Computed values

hybrid DFT (HSE06) predicts that CrTi2SiC4 (P3m1) has a largest spin moment on one atom of 2.083 μB.
PET-MAD-S 1.6+D3(BJ) (machine-learned potential) predicts that Cd4Mg3Se2Te5 (R3m) (remark: without LO-TO splitting) has a highest zone-center phonon of 309 cm-1.
MGGAC predicts that LiAgCl2 (P-4m2) has a hole mass (harmonic mean over directions) of 2.009 m_e.
DFT (PBEsol) predicts that K5H4Br (Immm) has a formation energy of -0.52 eV/atom.
DFT (r2SCAN) gives TaNbAsN (Pc) a lowest optical phonon at the zone centre (negative if imaginary) of 121.2 cm⁻¹.
hybrid DFT (HSE06) predicts that ordered In0.8Ga0.2P (R3m) has a calculated band gap of 1.26 eV. Experiment gives In0.8Ga0.2P (alloy, F-43m) a band gap of 1.54 eV (single crystal, 300 K, direct, absorption).
DFT (PBEsol) gives TiCoAgCu (F-43m) a calculated band gap of 0.00 eV.
DFT (LDA) predicts that Sc3SiC (Pm-3m) has a density of states within about 0.2 eV of the Fermi level of 0.438 states/eV per atom.
TM gives Mo3Ni2 (C2/m) a calculated band gap of 0.00 eV.
SevenNet-0+D3(BJ) (machine-learned potential) predicts that Ba2Sr2P2O (I4/mmm) (+1% biaxial strain in the (001) plane) has a volume of 28.2 Å³/atom.
hybrid DFT (HSE06) predicts that La6InAgZn4 (I4/mmm) (-1.2% uniaxial strain along [001]) has a calculated band gap of 0.00 eV.
hybrid DFT (HSE06) gives SiC (P3m1) (+1.5% biaxial strain in the (11-20) plane) a strain normal to the (11-20) plane of -0.424 %.